Within HSEsol, Ta5Cr (C2/m) (+1% uniaxial strain along [001]) is found to have a density of electronic states g(E) within roughly 0.2 eV on either side of the Fermi level of 0.836 states/eV per atom, an E_strained − E_unstrained of 0.916 meV per atom and an axial stress under uniaxial loading (tensile positive) of 1.947 GPa. Ti3ZrC4 (Cmmm) was studied in LAK, where its density of electronic states g(E) within roughly 0.2 eV on either side of the Fermi level equals 0.125 states/eV per atom. Within r²SCAN, Cu4PtNb (F-43m) is found to have a density of electronic states g(E) within roughly 0.2 eV on either side of the Fermi level of 0.573 states/eV per atom. CoMnLa2Si6 (Amm2) (-2.25% biaxial strain in the (001) plane) was studied in r²SCAN, where its density of electronic states g(E) within roughly 0.2 eV on either side of the Fermi level equals 0.409 states/eV per atom, its E_strained − E_unstrained equals 12.11 meV per atom and its direction-averaged in-plane stress σip (positive for tension) equals -5.162 GPa.